Simulation summary

Tb5Ni2Te2 (Cmcm, orthorhombic) was studied in DFT (r2SCAN) (remark: 4f moments left out; the magnetic order is undecided), where its largest atomic moment equals 0.07 μB, its magnetisation equals 0.02 T, its size of the spin polarisation at Fermi level equals 11 % and its lead of parallel spins over the best other order equals 3 meV per magnetic atom.
Within r²SCAN+rVV10, B2S2O9 (C2, monoclinic) is found to have a net moment of 0.0 μB per atom.